Computed values

Calculations on a (100) film of SnBi intermetallic (slab thickness of about 9 Å) with r²SCAN (remark: doubtful) yield a D(E) averaged from about 0.2 eV below to about 0.2 eV above E_F of 0.457 states/eV per atom. With PBE, we obtain for the (100) Nb₄CN₂ surface [I4/mmm, No. 139] (slab thickness = 11.1 Å) a D(E) averaged from about 0.2 eV below to about 0.2 eV above E_F of 0.512 states/eV per atom. With PBE, we obtain for the barium copper oxide Ba₂CuO₃ [Immm, No. 71] a D(E) averaged from about 0.2 eV below to about 0.2 eV above E_F of 0.117 states/eV per atom. With PBEsol, we obtain for GaAlNAs [P3m1, No. 156] a D(E) averaged from about 0.2 eV below to about 0.2 eV above E_F of 0.144 states/eV per atom. Calculations on the (010) surface of W2MoSi6 [Fmmm] (7.9 Å film) with r²SCAN yield a D(E) averaged from about 0.2 eV below to about 0.2 eV above E_F of 0.470 states/eV per atom. With optB88-vdW, we obtain for the (110) surface of MgZrRuIn [P4mm] (11.6 Å film) a D(E) averaged from about 0.2 eV below to about 0.2 eV above E_F of 0.706 states/eV per atom. With PBEsol, we obtain for a (101̄0) slab of RuNi intermetallic [R3̄m, No. 166] (slab thickness = 6.1 Å) a D(E) averaged from about 0.2 eV below to about 0.2 eV above E_F of 1.845 states/eV per atom. With LDA, we obtain for the chromium titanium nitride CrTiN₂ [P4/mmm, No. 123] a D(E) averaged from about 0.2 eV below to about 0.2 eV above E_F of 0.490 states/eV per atom, a mean magnitude of the group velocity on the Fermi surface of 4.270 10⁵ m/s, a DOS spin polarization near E_F of 20.54 % and a maximum local spin moment of 2.111 μB. Calculations on a (001) film of ScAg2 (about 14 Å thick, with Cu for the outermost Ag) with PBE yield a D(E) averaged from about 0.2 eV below to about 0.2 eV above E_F of 0.780 states/eV per atom. With optB86b-vdW, we obtain for TaW2 [Fmmm] a D(E) averaged from about 0.2 eV below to about 0.2 eV above E_F of 0.453 states/eV per atom and a mean magnitude of the group velocity on the Fermi surface of 7.525 10⁵ m/s. With rev-vdW-DF2, we obtain for rock-salt HfC a D(E) averaged from about 0.2 eV below to about 0.2 eV above E_F of 0.141 states/eV per atom. With LDA, we obtain for a (110) slab of scandium gallium aluminum phosphide ScGaAl₂P₄ [P4/mmm, No. 123] (slab thickness = 7.7 Å) (remark: doubtful) a D(E) averaged from about 0.2 eV below to about 0.2 eV above E_F of 0.310 states/eV per atom. Calculations on a (10-10) film of palladium telluride PdTe₂ (approximately 11 Å thick, with I on the outermost Te sites) with PBEsol yield a D(E) averaged from about 0.2 eV below to about 0.2 eV above E_F of 0.295 states/eV per atom. With PBEsol, we obtain for a (101̄0) slab of MnBi intermetallic [P6₃/mmc, No. 194] (slab thickness = 7.3 Å) a D(E) averaged from about 0.2 eV below to about 0.2 eV above E_F of 0.524 states/eV per atom, a DOS spin polarization near E_F of -7.27 % and a maximum local spin moment of 3.534 μB. With PBE, we obtain for the (010) HfZrCN surface [P2₁/m, No. 11] (slab thickness = 6.5 Å) a D(E) averaged from about 0.2 eV below to about 0.2 eV above E_F of 0.469 states/eV per atom. With PBE, we obtain for the (100) FeB-type HfSi surface (slab thickness = 10.4 Å) a D(E) averaged from about 0.2 eV below to about 0.2 eV above E_F of 0.523 states/eV per atom. With r2SCAN+rVV10, we obtain for the (111) surface of Co [Fd-3m] (13.2 Å film) a D(E) averaged from about 0.2 eV below to about 0.2 eV above E_F of 0.921 states/eV per atom, a DOS spin polarization near E_F of -72.94 % and a maximum local spin moment of 2.085 μB. With r²SCAN, we obtain for the (112̄0) ordered Ta₀.₅Nb₀.₅N surface [P6̄m2, No. 187] (slab thickness = 7.4 Å) a D(E) averaged from about 0.2 eV below to about 0.2 eV above E_F of 0.487 states/eV per atom. With PBEsol, we obtain for the molybdenum ruthenium germanide MoRuGe₂ [P2₁, No. 4] a D(E) averaged from about 0.2 eV below to about 0.2 eV above E_F of 0.653 states/eV per atom. With r²SCAN, we obtain for a (112̄0) slab of yttrium gold germanide YAuGe [P6₃mc, No. 186] (slab thickness = 6.7 Å) a D(E) averaged from about 0.2 eV below to about 0.2 eV above E_F of 0.503 states/eV per atom. With PBEsol, we obtain for the (100) collapsed tetragonal CaFe₂As₂ surface (slab thickness = 5.9 Å) (remark: doubtful) a D(E) averaged from about 0.2 eV below to about 0.2 eV above E_F of 1.140 states/eV per atom. With r2SCAN+rVV10, we obtain for a (010) slab of Ta₃Mo₂ intermetallic [Fmmm, No. 69] (slab thickness = 4.6 Å) a D(E) averaged from about 0.2 eV below to about 0.2 eV above E_F of 1.220 states/eV per atom. Calculations on a (111) film of cobalt silicide CoSi₂ (approximately 12 Å thick, with Cu on the outermost Si sites) with r²SCAN (remark: doubtful) yield a D(E) averaged from about 0.2 eV below to about 0.2 eV above E_F of 0.437 states/eV per atom. Calculations on V₂CN [P4/mmm, No. 123] with r²SCAN yield a D(E) averaged from about 0.2 eV below to about 0.2 eV above E_F of 0.656 states/eV per atom and a mean magnitude of the group velocity on the Fermi surface of 4.574 10⁵ m/s.